First-principles data

Formula  Space group  Functional  Alloy formation enthalpy from the Fm-3m parent compounds Rb2Se and Rb2S [meV/atom]
Rb4SeS  P4/mmm  PET-MAD-S 1.6+D3(BJ) (machine-learned potential)  2.895